Simulation summary

According to N12, rhombohedral BCl2KSe3Zn2 in R32 has a wavenumber of the lowest-lying optical phonon at the Brillouin zone centre (negative if imaginary) of -44.82 cm-1, an average electronic part of the relative permittivity of 4.059, a polarization-averaged long-wavelength refractive index of 2.015 and a linear birefringence (e-ray index minus o-ray index) of -0.422. According to DFT (LDA), Na3ClF2 in P-3m1 has a formation enthalpy of -2.62 eV per atom. In experiments on unstrained PbTe (Fm-3m), the band gap is 0.31 eV (direct). According to DD-RSH-CAM, rock-salt PbTe (+1.2% strain applied along the [111] axis) has a calculated bandgap energy of 0.94 eV. Experimentally, Pd2Si (P-62m) has a band gap of 0 eV (a metal, no gap). At the AM05 level, Pd2Si in P-62m shows a calculated bandgap energy of 0.00 eV. According to vdW-DF-cx, trigonal Al2IrPt2 in P-3m1 (under 10 GPa pressure) has a volume per atom of 14.6 Å³ per atom. According to optB86b-vdW, monoclinic ordered TlSi0.25Ge0.75P in Cm has a density of electronic states g(E) within roughly 0.4 eV on either side of the Fermi level of 0.066 states/eV per atom. At the hybrid DFT (HSE06) level, orthorhombic Bi2O7Sr2 in Imma shows a largest O–ligand distance in the first coordination shell of 2.130 angstrom. At the PET-OMat-S (machine-learned potential) level, Hf2RhNiCu2Al2 in P-4m2 shows a B0 of 150 GPa. At the DFT (r2SCAN) level, trigonal BIn3N3P in P3m1 (-1% (11-20) biaxial strain) shows an out-of-plane strain ε⊥ for the (11-20) orientation of 0.794 %. According to DFT-PBEsol, tetragonal Sc3Ti3W2Zn4 in I4/mmm has a density of electronic states g(E) within roughly 0.4 eV on either side of the Fermi level of 1.007 states/eV per atom, a degree of spin polarisation around EF of -0.52 %, a highest Γ-point phonon frequency of the simulation cell of 267.6 cm-1 and a largest atomic spin magnetic moment of 0.476 μ_B. At the WC level, cubic AlOY3 in Pm-3m shows a density of electronic states g(E) within roughly 0.2 eV on either side of the Fermi level of 0.554 states/eV per atom, a Hill shear modulus of 53.11 GPa, a Young's modulus E in the Hill approximation of 132.7 GPa, a c11 of 161.6 GPa, a c12 of 51.65 GPa and a c44 of 51.90 GPa. At the hybrid DFT (HSE06) level, tetragonal SnTiZr2 in P4/mmm shows a calculated bandgap energy of 0.00 eV.